crystal  theory  remark  result
H_i defect in amorphous In-Ga-Zn oxide, cation ratio In:Ga:Zn = 1:3:2  r2SCAN meta-GGA  a learned potential made the glass; the activation energy is too high, to judge by measurements  sample-to-sample σ of the long-range Em referenced to the deepest site, q = +1 0.14 eV
V_O defect in amorphous In-Ga-Zn oxide, In/Ga/Zn = 3/2/1  r2SCAN meta-GGA  a learned potential made the glass; not checked against measurements  sample-to-sample σ of the long-range Em referenced to the deepest site, q = +2 0.17 eV